DFT results

Compound & Space group & Case & Method & Result \\
\hline
Cu$_2$NiSnO$_4$ & P2/m, no. 10 & 90° spiral magnetic order & AM05+U & calculated band gap 1.0 eV \\
Cd$_2$ZnWO$_6$ & P2$_1$/c, no. 14 & +1.5% shear, axes [001] and [010] & r2SCAN & calculated band gap 2.8 eV \\
SrCaMg4O6 & C2/m & +1.5% biaxial strain in the (001) plane & HSE06+BSE & n$_{BSE}$(589 nm) 1.938 \\
SnGe$_4$Si$_7$ & P3m1, no. 156 & -1.5% biaxial strain parallel to (0001) & vdW-DF2 & cell volume per atom 24 A^3/atom \\